Crystal, Case, Functional, Remark, Work function after adsorption [eV]
clean (110) surface of tantalum, "reacted hexafluorobutadiene (split into 4 × F (on Ta) and C4F2 (on Ta)), areal coverage of 0.81 per square nanometer", r2SCAN on r2SCAN+rVV10 geometries, other products may be lower, 5.00